* strontium difluoride, (111) film, about 10 Å thick, with H for the outermost F: revPBE+D3(BJ) valence band maximum below the vacuum level 5.5 eV
* SnGe2C3(010) surface (No. 44), 10.0 Å film, hydrogen-capped: HSE06@PBE valence band maximum below the vacuum level 4.8 eV
* GeSi2N4(010) surface (No. 11), 5.9 Å film: GGA-PBEsol valence band maximum below the vacuum level 6.2 eV
* wolframite-type scandium orthoniobate(001) surface (No. 13), 10.1 Å film: HSE valence band maximum below the vacuum level 7.7 eV
* β-trisilicon tetranitride(0001) surface, 7.3 Å film: WC valence band maximum below the vacuum level 5.7 eV
* Sc3In2N5(010) surface (No. 71), 4.6 Å film: GGA-PBE valence band maximum below the vacuum level 4.1 eV
* stishovite (silicon(IV) oxide) (No. 136), (001) slab, 6.7 Å film: GGA-PBEsol valence band maximum below the vacuum level 6.8 eV [measured: SiO2 (amorphous): ionisation energy 9.4 eV]
* SnGe2STe2(010) surface (No. 8), 8.4 Å film: GGA-PBE valence band maximum below the vacuum level 4.7 eV
* Mg4ZnO5, (100) film, about 9 Å thick ({211} on the underlying cubic axes): LAK valence band maximum below the vacuum level 4.5 eV
* Al2O3 (R3m), (11-20) surface, 4.5 Å film: HSE06@PBE valence band maximum below the vacuum level 7.8 eV
* zinc-blende indium monoantimonide(110) surface, 14.1 Å film: r²SCAN valence band maximum below the vacuum level 4.7 eV [measured: ionisation energy 4.84 eV (single crystal, (110) face, 1x1 surface)]
* W4SeS7 (No. 160), sheet, 2 layers: DFT-LDA (remark: doubtful) valence band maximum below the vacuum level 5.6 eV